Fe2Zn5 (P4/mbm) by r2SCAN meta-GGA => crystal density 7.50 g/cm³, energy above the lowest-energy combination of other phases 50 meV atom⁻¹, atomisation energy per atom 2.36 eV atom⁻¹, DOS at EF 0.42 per eV per atom
Rb2HgTe2 (Ibam, No. 72) by optB86b-vdW => crystal density 5.05 g/cm³, energy above the lowest-energy combination of other phases -31 meV atom⁻¹